Simulation summary

## a-HfO2 (6.7 OH/nm²), reaction [C4H10O3Si]H* + HfCl4 → [C4H10O3Si]HfCl3* + HCl at a full inhibitor layer of butyltrihydroxysilane (bound by Si(nBu)(OH)3 + OH* → SiC4H11O3* + H2O; 4.2 per nm²), less one molecule per cell,, A = 1.19 nm², P = 10 Pa
transition-state theory on r2SCAN+rVV10 results
remark: not checked against measurements; an unconfirmed saddle; one patch of a glass that a learned potential made; the reference layer relaxed to a lower form; with estimated vibrations
log10(A / s⁻¹) for the reaction from the adsorbed state at 250 °C: 13.1
log10 k_fwd (k_fwd in s⁻¹, adsorbed reactant) at 250 °C: 0.6

## bare Cu(111) surface, reaction Ru(tmm)(CO)3 → Ru(tmm)(CO)2* + CO* (Ru(tmm)(CO)3 = tricarbonyl(trimethylenemethane)ruthenium) at a full inhibitor layer of 1,2,4-triazole (bound by triazole → C2H2N3* + ½ H2; 5.4 per nm²), A = 1.48 nm², P = 10 Pa
transition-state theory on r2SCAN+rVV10 results
remark: not checked against measurements; a spectator ligand has slipped on or left its metal; the inhibitors move aside, over an unknown barrier; with estimated vibrations
log10(A / s⁻¹) for the reaction from the adsorbed state at 250 °C: 12.6
log10 k_fwd (k_fwd in s⁻¹, adsorbed reactant) at 250 °C: -7.9